Computed values

Within r²SCAN, the rearranged defect that replaces one Al with C in PtAl2 (Fm-3m) (remark: not checked against measurements) is found to have a formation energy relative to that of off-center C on Al's site of -1.02 eV.